DFT results

At the r²SCAN level, monoclinic CsRbC2N2 (Pc) (superlattice with a 2 + 2 repeat) shows an onset energy of strong light absorption (abs. coeff. 10/μm) of 6.340 eV, a reflectance (589 nm) of 5.784 %, a refractive index at a wavelength of 589 nm of 1.633, an extinction coefficient at 589 nm of 0.000, a refractive index at a wavelength of 193 nm of 2.137 and an extinction coefficient at 193 nm of 0.199. At the HSE06 level, monoclinic ordered Si0.5Ge0.5 (P21) (superlattice with a 2 + 2 repeat) shows an onset energy of strong light absorption (abs. coeff. 10/μm) of 1.921 eV, a reflectance (589 nm) of 51.94 %, a refractive index at a wavelength of 589 nm of 5.938, an extinction coefficient at 589 nm of 1.136, a refractive index at a wavelength of 193 nm of 1.102 and an extinction coefficient at 193 nm of 2.854. According to r²SCAN+rVV10, monoclinic BiSbNb2O8 (Cm) (superlattice with a 1 + 1 repeat) has an onset energy of strong light absorption (abs. coeff. 10/μm) of 3.605 eV, a reflectance (589 nm) of 20.46 %, a refractive index at a wavelength of 589 nm of 2.652, an extinction coefficient at 589 nm of 0.000, a refractive index at a wavelength of 193 nm of 2.088 and an extinction coefficient at 193 nm of 1.740. At the revM11 level, trigonal sodium lithium scandium sulfide (NaLiSc2S4) (P3m1) (superlattice with a 3 + 3 repeat) shows an onset energy of strong light absorption (abs. coeff. 10/μm) of 9.230 eV, a reflectance (589 nm) of 9.602 %, a refractive index at a wavelength of 589 nm of 1.898, an extinction coefficient at 589 nm of 0.000, a refractive index at a wavelength of 193 nm of 2.115 and an extinction coefficient at 193 nm of 0.000. According to OFR2, monoclinic HfZrSSe3 (Pm) has an onset energy of strong light absorption (abs. coeff. 10/μm) of 1.572 eV, a reflectance (589 nm) of 48.51 %, a refractive index at a wavelength of 589 nm of 4.179, an extinction coefficient at 589 nm of 2.376, a refractive index at a wavelength of 193 nm of 1.710 and an extinction coefficient at 193 nm of 1.937. According to r²SCAN, tetragonal lutetium potassium fluoride (LuKF4) (P4/mmm) has an onset energy of strong light absorption (abs. coeff. 10/μm) of 8.370 eV, a reflectance (589 nm) of 4.138 %, a refractive index at a wavelength of 589 nm of 1.511, an extinction coefficient at 589 nm of 0.000, a refractive index at a wavelength of 193 nm of 1.641 and an extinction coefficient at 193 nm of 0.000. According to sX-LDA, monoclinic gold oxide (AuO) (C2/m) has an onset energy of strong light absorption (abs. coeff. 10/μm) of 1.434 eV, a reflectance (589 nm) of 22.26 %, a refractive index at a wavelength of 589 nm of 2.514, an extinction coefficient at 589 nm of 0.766, a refractive index at a wavelength of 193 nm of 2.443 and an extinction coefficient at 193 nm of 1.369. According to r²SCAN, monoclinic calcium cadmium phosphide (CaCdP) (C2/m) has an onset energy of strong light absorption (abs. coeff. 10/μm) of 2.024 eV, a reflectance (589 nm) of 40.97 %, a refractive index at a wavelength of 589 nm of 4.447, an extinction coefficient at 589 nm of 0.681, a refractive index at a wavelength of 193 nm of 1.150 and an extinction coefficient at 193 nm of 1.704. At the PBEsol level, Sr2MnZnO2S2 (P3m1) (remark: doubtful: the result may have an error that comes from the set-up or the analysis) shows an onset energy of strong light absorption (abs. coeff. 10/μm) of 3.046 eV. According to PBEsol, tetragonal PbTiO3 (P4mm) (remark: doubtful: it relaxed to a cell whose proportions differ from the given one's by over 8%) has an onset energy of strong light absorption (abs. coeff. 10/μm) of 3.103 eV, a reflectance (589 nm) of 23.89 %, a refractive index at a wavelength of 589 nm of 2.912, an extinction coefficient at 589 nm of 0.001, a refractive index at a wavelength of 193 nm of 2.560 and an extinction coefficient at 193 nm of 1.986. As measured, it has a refractive index of 2.75 (tetragonal, at 589 nm). According to r²SCAN, Cu4Ge2TeSSe4 (Cm) (2 + 2 superlattice) (remark: doubtful: differences from other cells or methods may come from unequal k-meshes, smearings or other settings) has an onset energy of strong light absorption (abs. coeff. 10/μm) of 1.159 eV. At the HSE06 level, monoclinic Mg3ZnSe2S2 (Pm) (superlattice with a 2 + 2 repeat) shows an onset energy of strong light absorption (abs. coeff. 10/μm) of 4.680 eV, a reflectance (589 nm) of 13.41 %, a refractive index at a wavelength of 589 nm of 2.156, an extinction coefficient at 589 nm of 0.000, a refractive index at a wavelength of 193 nm of 2.900 and an extinction coefficient at 193 nm of 1.300. According to HSE06, orthorhombic cesium scandium cadmium sulfide (CsScCdS3) (Cmcm) has an onset energy of strong light absorption (abs. coeff. 10/μm) of 3.681 eV, a reflectance (589 nm) of 16.29 %, a refractive index at a wavelength of 589 nm of 2.354, an extinction coefficient at 589 nm of 0.000, a refractive index at a wavelength of 193 nm of 2.218 and an extinction coefficient at 193 nm of 1.433. At the r²SCAN level, tetragonal Ga2VPO8 (P-4) (superlattice with a 2 + 2 repeat) shows an onset energy of strong light absorption (abs. coeff. 10/μm) of 4.160 eV, a reflectance (589 nm) of 7.411 %, a refractive index at a wavelength of 589 nm of 1.748, an extinction coefficient at 589 nm of 0.000, a refractive index at a wavelength of 193 nm of 1.677 and an extinction coefficient at 193 nm of 0.612. At the RS-DDH level, rhombohedral potassium tantalum niobium oxide (K2TaNbO6) (R3m) (superlattice with a 1 + 1 repeat) shows an onset energy of strong light absorption (abs. coeff. 10/μm) of 4.702 eV, a reflectance (589 nm) of 13.57 %, a refractive index at a wavelength of 589 nm of 2.167, an extinction coefficient at 589 nm of 0.000, a refractive index at a wavelength of 193 nm of 2.026 and an extinction coefficient at 193 nm of 1.352. Experimentally, KTa0.5Nb0.5O3 (alloy) has a refractive index of 2.275 (film, at 488 nm). At the PBEsol level, TlAgSe (P4/nmm) shows an onset energy of strong light absorption (abs. coeff. 10/μm) of 0.824 eV, a reflectance (589 nm) of 43.82 %, a refractive index at a wavelength of 589 nm of 4.161, an extinction coefficient at 589 nm of 1.729, a refractive index at a wavelength of 193 nm of 1.205 and an extinction coefficient at 193 nm of 2.258. At the mBEEF level, rock-salt CdO shows an onset energy of strong light absorption (abs. coeff. 10/μm) of 2.337 eV, a reflectance (589 nm) of 19.44 %, a refractive index at a wavelength of 589 nm of 2.508, an extinction coefficient at 589 nm of 0.382, a refractive index at a wavelength of 193 nm of 2.011 and an extinction coefficient at 193 nm of 0.700. In experiments on it, the refractive index is 2.49 (at 670.8 nm, 298 K). According to r²SCAN, hexagonal potassium indium oxide (KInO2) (P63/mmc) has an onset energy of strong light absorption (abs. coeff. 10/μm) of 3.996 eV, a reflectance (589 nm) of 10.52 %, a refractive index at a wavelength of 589 nm of 1.960, an extinction coefficient at 589 nm of 0.000, a refractive index at a wavelength of 193 nm of 2.236 and an extinction coefficient at 193 nm of 0.525. According to LDA, K6OS2 (P-3m1) has an onset energy of strong light absorption (abs. coeff. 10/μm) of 2.952 eV, a reflectance (589 nm) of 14.06 %, a refractive index at a wavelength of 589 nm of 2.191, an extinction coefficient at 589 nm of 0.128, a refractive index at a wavelength of 193 nm of 1.204 and an extinction coefficient at 193 nm of 1.259. According to r²SCAN, AlSb (P42/mnm) has an onset energy of strong light absorption (abs. coeff. 10/μm) of 2.450 eV, a reflectance (589 nm) of 34.81 %, a refractive index at a wavelength of 589 nm of 3.874, an extinction coefficient at 589 nm of 0.122, a refractive index at a wavelength of 193 nm of 0.772 and an extinction coefficient at 193 nm of 2.388. Experiment gives AlSb (zincblende, F-43m) a refractive index of 3.4 (300 K). At the r²SCAN level, cubic SrTiO3 (Pm-3m) shows an onset energy of strong light absorption (abs. coeff. 10/μm) of 3.065 eV, a refractive index at a wavelength of 589 nm of 2.543, an extinction coefficient at 589 nm of 0.000 and a refractive index at a wavelength of 193 nm of 1.637. Experiment gives it a refractive index of 2.3853 (at 640 nm). According to HSE12s, tetragonal copper scandium sulfide (CuScS2) (I-42d) has an onset energy of strong light absorption (abs. coeff. 10/μm) of 3.232 eV, a reflectance (589 nm) of 21.79 %, a refractive index at a wavelength of 589 nm of 2.751, an extinction coefficient at 589 nm of 0.000, a refractive index at a wavelength of 193 nm of 2.495 and an extinction coefficient at 193 nm of 1.064. At the PBEsol level, trigonal Cs3Rb3TeSe5 (P31m) (superlattice with a 2 + 2 repeat) shows an onset energy of strong light absorption (abs. coeff. 10/μm) of 2.943 eV, a reflectance (589 nm) of 15.28 %, a refractive index at a wavelength of 589 nm of 2.283, an extinction coefficient at 589 nm of 0.033, a refractive index at a wavelength of 193 nm of 1.293 and an extinction coefficient at 193 nm of 1.099. At the PBEsol level, Pb3SnSeSTe2 (Pm) (2 + 2 superlattice) shows an onset energy of strong light absorption (abs. coeff. 10/μm) of 0.985 eV, a reflectance (589 nm) of 67.17 %, a refractive index at a wavelength of 589 nm of 5.940, an extinction coefficient at 589 nm of 4.919, a refractive index at a wavelength of 193 nm of 1.175 and an extinction coefficient at 193 nm of 1.708.